Calculated properties

At the r2SCAN+rVV10 level, antipolar orthorhombic Pbca ZrO2 with 1.56% uncompensated O vacancies on the O sites (clamped to the polar phase's (111) plane at +2% biaxial strain, in its own lowest orientation, Zr32O63 cell) (remark: not checked against measurements) shows a pseudocubic short-axis length of 5.087 Å, an intermediate pseudocubic lattice parameter of 5.112 Å and a longest cell edge in the pseudocubic setting of 5.307 Å.

At the DFT (r2SCAN) level, Sn-doped m-ZrO2 (P21/c), 6.25 cat% Sn (clamped to the polar phase's (001) plane at 0% biaxial strain, in its own lowest orientation, one quasi-random Zr30Sn2O64 cell) (remark: not checked against measurements) shows a pseudocubic short-axis length of 5.068 Å, an intermediate pseudocubic lattice parameter of 5.297 Å and a longest cell edge in the pseudocubic setting of 5.302 Å.

According to DFT (PBEsol), titanium-doped HfO2 in the polar Pca2_1 phase, Ti on 12.5% of cation sites (clamped to the polar phase's (001) plane at -2% biaxial strain, in its own lowest orientation, one quasi-random Hf28Ti4O64 cell) (remark: not checked against measurements) has a pseudocubic short-axis length of 4.878 Å, an intermediate pseudocubic lattice parameter of 5.104 Å and a longest cell edge in the pseudocubic setting of 5.226 Å.

At the DFT-LDA level, (Mg, W) co-doped monoclinic Hf0.5Zr0.5O2 (P21/c) with 6.25% Mg and 6.25% W on the cation sites (stress-free, one quasi-random Hf14Zr14Mg2W2O64 cell) (remark: not checked against measurements) shows a pseudocubic short-axis length of 5.052 Å, an intermediate pseudocubic lattice parameter of 5.138 Å and a longest cell edge in the pseudocubic setting of 5.209 Å.

At the hybrid DFT (HSE06) level, N,H-codoped tetragonal ZrO2 (P42/nmc) with anion-site fractions of 1.56% N and 1.56% H (stress-free, Zr32O62NH cell) (remark: not checked against measurements) shows a pseudocubic short-axis length of 5.074 Å, an intermediate pseudocubic lattice parameter of 5.076 Å and a longest cell edge in the pseudocubic setting of 5.197 Å.

According to r2SCAN+rVV10, Y/V-codoped ZrO2 in the antipolar Pbca phase, 3.12 cation% Y and 3.12 cation% V (stress-free, one quasi-random Zr30YVO64 cell) (remark: not checked against measurements) has a pseudocubic short-axis length of 5.029 Å, an intermediate pseudocubic lattice parameter of 5.084 Å and a longest cell edge in the pseudocubic setting of 5.257 Å.

According to r2SCAN+rVV10, Al/Ta-codoped Hf0.5Zr0.5O2 in the antipolar Pbca phase, 6.25 cation% Al and 6.25 cation% Ta (clamped to the polar phase's (001) plane at -2% biaxial strain, in its own lowest orientation, one quasi-random Hf14Zr14Al2Ta2O64 cell) (remark: not checked against measurements) has a pseudocubic short-axis length of 4.898 Å, an intermediate pseudocubic lattice parameter of 5.147 Å and a longest cell edge in the pseudocubic setting of 5.207 Å.

According to DFT (r2SCAN), HfO2, tetragonal, S.G. P42/nmc, cation sites 6.25% Mg and 6.25% Mo (stress-free, one quasi-random Hf28Mg2Mo2O64 cell) (remark: not checked against measurements; the tetragonal cell is distorted, and is tetragonal only on average) has a pseudocubic short-axis length of 5.066 Å, an intermediate pseudocubic lattice parameter of 5.071 Å and a longest cell edge in the pseudocubic setting of 5.188 Å.

At the DFT-LDA level, Ga:ZrO2 in the antipolar Pbca phase, 6.25 cation% Ga, with compensating V_O on 1.56% of O sites (clamped to the polar phase's (001) plane at -1% biaxial strain, in its own lowest orientation, one quasi-random Zr30Ga2O63 cell) (remark: not checked against measurements) shows a pseudocubic short-axis length of 4.957 Å, an intermediate pseudocubic lattice parameter of 5.057 Å and a longest cell edge in the pseudocubic setting of 5.145 Å.

According to DFT (PBEsol), centrosymmetric orthorhombic (Pbcn) HfO2 with Sr dopants on 3.12% and Mo dopants on 3.12% of the metal sites (stress-free, one quasi-random Hf30SrMoO64 cell) (remark: not checked against measurements) has a pseudocubic short-axis length of 4.928 Å, an intermediate pseudocubic lattice parameter of 5.196 Å and a longest cell edge in the pseudocubic setting of 5.693 Å.

According to DFT (r2SCAN), P42/nmc tetragonal HfO2, Li on 6.25% of cation sites, compensating O vacancies on 4.69% of O sites (stress-free, one quasi-random Hf30Li2O61 cell) (remark: not checked against measurements; the tetragonal cell is distorted, and is tetragonal only on average) has a pseudocubic short-axis length of 5.088 Å, an intermediate pseudocubic lattice parameter of 5.100 Å and a longest cell edge in the pseudocubic setting of 5.112 Å.

According to DFT (r2SCAN), Gd:Hf0.5Zr0.5O2 in the antipolar Pbca phase, 12.5 cation% Gd, with compensating V_O on 3.12% of O sites (clamped to the polar phase's (111) plane at +2% biaxial strain, in its own lowest orientation, one quasi-random Hf14Zr14Gd4O62 cell) (remark: not checked against measurements) has a pseudocubic short-axis length of 5.133 Å, an intermediate pseudocubic lattice parameter of 5.189 Å and a longest cell edge in the pseudocubic setting of 5.296 Å.

At the DFT (PBEsol) level, Ce-substituted HfO2 with the tetragonal P42/nmc structure and an Ce cation fraction of 12.5% (clamped to the polar phase's (001) plane at -2% biaxial strain, in its own lowest orientation, one quasi-random Hf28Ce4O64 cell) (remark: not checked against measurements; the tetragonal cell is distorted, and is tetragonal only on average) shows a pseudocubic short-axis length of 4.970 Å, an intermediate pseudocubic lattice parameter of 5.160 Å and a longest cell edge in the pseudocubic setting of 5.267 Å.

According to DFT (r2SCAN), polar orthorhombic (Pca21) Hf0.5Zr0.5O2 with uncompensated vacancies on 1.56% of the O sites (clamped to the polar phase's (111) plane at 0% biaxial strain, in its own lowest orientation, one quasi-random Hf16Zr16O63 cell) (remark: not checked against measurements) has a pseudocubic short-axis length of 5.054 Å, an intermediate pseudocubic lattice parameter of 5.071 Å and a longest cell edge in the pseudocubic setting of 5.264 Å.

According to hybrid DFT (HSE06), (Mg, W) co-doped monoclinic HfO2 (P21/c) with 3.12% Mg and 3.12% W on the cation sites (stress-free, one quasi-random Hf30MgWO64 cell) (remark: not checked against measurements) has a pseudocubic short-axis length of 5.120 Å, an intermediate pseudocubic lattice parameter of 5.161 Å and a longest cell edge in the pseudocubic setting of 5.299 Å.

According to r2SCAN+rVV10, non-polar orthorhombic (Pbcn) Hf0.5Zr0.5O2 with N on 1.56% of the anion sites and F on 1.56% of the anion sites (stress-free, one quasi-random Hf16Zr16O62NF cell) (remark: not checked against measurements) has a pseudocubic short-axis length of 4.962 Å, an intermediate pseudocubic lattice parameter of 5.205 Å and a longest cell edge in the pseudocubic setting of 5.681 Å.

At the hybrid DFT (HSE06) level, (Ba, Nb) co-doped monoclinic Hf0.5Zr0.5O2 (P21/c) with 6.25% Ba and 12.5% Nb on the cation sites (stress-free, one quasi-random Hf13Zr13Nb4Ba2O64 cell) (remark: not checked against measurements; the monoclinic phase is strongly distorted) shows a pseudocubic short-axis length of 5.159 Å, an intermediate pseudocubic lattice parameter of 5.203 Å and a longest cell edge in the pseudocubic setting of 5.429 Å.

At the DFT (r2SCAN) level, P42/nmc tetragonal HfO2, Mg on 6.25% of cation sites, compensating O vacancies on 3.12% of O sites (clamped to the polar phase's (111) plane at -2% biaxial strain, in its own lowest orientation, one quasi-random Hf30Mg2O62 cell) (remark: not checked against measurements; the tetragonal cell is distorted, and is tetragonal only on average) shows a pseudocubic short-axis length of 5.084 Å, an intermediate pseudocubic lattice parameter of 5.100 Å and a longest cell edge in the pseudocubic setting of 5.268 Å.

According to DFT-LDA, Y:Hf0.5Zr0.5O2 in the antipolar Pbca phase, 12.5 cation% Y, with compensating V_O on 3.12% of O sites (clamped to the polar phase's (111) plane at -2% biaxial strain, in its own lowest orientation, one quasi-random Hf14Zr14Y4O62 cell) (remark: not checked against measurements) has a pseudocubic short-axis length of 5.015 Å, an intermediate pseudocubic lattice parameter of 5.050 Å and a longest cell edge in the pseudocubic setting of 5.129 Å.

At the r2SCAN+rVV10 level, Pr:HfO2 in the antipolar Pbca phase, 6.25 cation% Pr, with compensating V_O on 1.56% of O sites (stress-free, one quasi-random Hf30Pr2O63 cell) (remark: not checked against measurements) shows a pseudocubic short-axis length of 5.035 Å, an intermediate pseudocubic lattice parameter of 5.087 Å and a longest cell edge in the pseudocubic setting of 5.246 Å.

According to DFT (r2SCAN), La/Ta-codoped ZrO2 in the antipolar Pbca phase, 6.25 cation% La and 6.25 cation% Ta (clamped to the polar phase's (001) plane at -2% biaxial strain, in its own lowest orientation, one quasi-random Zr28La2Ta2O64 cell) (remark: not checked against measurements) has a pseudocubic short-axis length of 5.005 Å, an intermediate pseudocubic lattice parameter of 5.202 Å and a longest cell edge in the pseudocubic setting of 5.293 Å.

According to hybrid DFT (HSE06), HfO2, tetragonal, S.G. P42/nmc, cation sites 6.25% Si and 6.25% Sn (stress-free, one quasi-random Hf28Si2Sn2O64 cell) (remark: not checked against measurements; the tetragonal cell is distorted, and is tetragonal only on average) has a pseudocubic short-axis length of 5.042 Å, an intermediate pseudocubic lattice parameter of 5.078 Å and a longest cell edge in the pseudocubic setting of 5.262 Å.

According to DFT-LDA, monoclinic (P21/c) ZrO2 with La on 12.5% of the cation sites and Mo on 6.25% of the cation sites (stress-free, one quasi-random Zr26La4Mo2O64 cell) (remark: not checked against measurements; the monoclinic phase is strongly distorted) has a pseudocubic short-axis length of 5.138 Å, an intermediate pseudocubic lattice parameter of 5.171 Å and a longest cell edge in the pseudocubic setting of 5.380 Å.

At the DFT-LDA level, Hf0.5Zr0.5O2, tetragonal, S.G. P42/nmc, cation sites 12.5% Y and 6.25% Mo (stress-free, one quasi-random Hf13Zr13Y4Mo2O64 cell) (remark: not checked against measurements; the tetragonal cell is distorted, and is tetragonal only on average) shows a pseudocubic short-axis length of 5.048 Å, an intermediate pseudocubic lattice parameter of 5.069 Å and a longest cell edge in the pseudocubic setting of 5.132 Å.

At the DFT (PBEsol) level, Hf0.5Zr0.5O2, tetragonal, S.G. P42/nmc, cation sites 3.12% Ba and 6.25% Ta (stress-free, one quasi-random Zr15Hf14Ta2BaO64 cell) (remark: not checked against measurements; the tetragonal cell is distorted, and is tetragonal only on average) shows a pseudocubic short-axis length of 5.090 Å, an intermediate pseudocubic lattice parameter of 5.092 Å and a longest cell edge in the pseudocubic setting of 5.250 Å.

According to hybrid DFT (HSE06), HfO2, tetragonal, S.G. P42/nmc, cation sites 6.25% Sc and 3.12% Mo (stress-free, one quasi-random Hf29Sc2MoO64 cell) (remark: not checked against measurements; the tetragonal cell is distorted, and is tetragonal only on average) has a pseudocubic short-axis length of 5.064 Å, an intermediate pseudocubic lattice parameter of 5.068 Å and a longest cell edge in the pseudocubic setting of 5.191 Å.

At the DFT (r2SCAN) level, antipolar orthorhombic (Pbca) Hf0.5Zr0.5O2 with Sr on 6.25% of the cation sites and compensating vacancies on 3.12% of the O sites (clamped to the polar phase's (001) plane at -2% biaxial strain, in its own lowest orientation, one quasi-random Hf15Zr15Sr2O62 cell) (remark: not checked against measurements) shows a pseudocubic short-axis length of 4.957 Å, an intermediate pseudocubic lattice parameter of 5.184 Å and a longest cell edge in the pseudocubic setting of 5.291 Å.

At the r2SCAN+rVV10 level, dual cation-doped m-HfO2 (P21/c) with Al on 6.25% and Gd on 6.25% of cation sites and charge-compensating vacancies on 3.12% of O sites (stress-free, one quasi-random Hf28Al2Gd2O62 cell) (remark: not checked against measurements) shows a pseudocubic short-axis length of 5.103 Å, an intermediate pseudocubic lattice parameter of 5.143 Å and a longest cell edge in the pseudocubic setting of 5.329 Å.

According to hybrid DFT (HSE06), (La, V) co-doped monoclinic HfO2 (P21/c) with 3.12% La and 3.12% V on the cation sites (stress-free, one quasi-random Hf30LaVO64 cell) (remark: not checked against measurements) has a pseudocubic short-axis length of 5.143 Å, an intermediate pseudocubic lattice parameter of 5.166 Å and a longest cell edge in the pseudocubic setting of 5.343 Å.

At the r2SCAN+rVV10 level, Pca2₁ HfO2 with 6.25% Lu on cation sites, compensated by vacancies on 1.56% of O sites (clamped to the polar phase's (111) plane at +2% biaxial strain, in its own lowest orientation, one quasi-random Hf30Lu2O63 cell) (remark: not checked against measurements) shows a pseudocubic short-axis length of 5.071 Å, an intermediate pseudocubic lattice parameter of 5.103 Å and a longest cell edge in the pseudocubic setting of 5.281 Å.

According to DFT (r2SCAN), t-HfO2 (space group P42/nmc) with 3.12% Mg on cation sites, 1.56% compensating V_O and 3.12% uncompensated V_O, each per O site (stress-free, one quasi-random Hf31MgO61 cell) (remark: not checked against measurements; the tetragonal cell is distorted, and is tetragonal only on average; the atoms moved further after the cell was relaxed, which leaves some stress) has a pseudocubic short-axis length of 5.057 Å, an intermediate pseudocubic lattice parameter of 5.064 Å and a longest cell edge in the pseudocubic setting of 5.170 Å.

At the DFT (r2SCAN) level, polar orthorhombic HfO2 (space group Pca2_1) with 6.25% of the cations replaced by Al and 6.25% by Ta (clamped to the polar phase's (001) plane at 0% biaxial strain, in its own lowest orientation, one quasi-random Hf28Al2Ta2O64 cell) (remark: not checked against measurements) shows a pseudocubic short-axis length of 4.991 Å, an intermediate pseudocubic lattice parameter of 5.037 Å and a longest cell edge in the pseudocubic setting of 5.256 Å.